PBE run on iron monosilicide (FeSi), (001) surface slab, t ≈ 9 Å, outermost Fe atoms replaced with Pd (remark: doubtful) finished: work function = 4.39 eV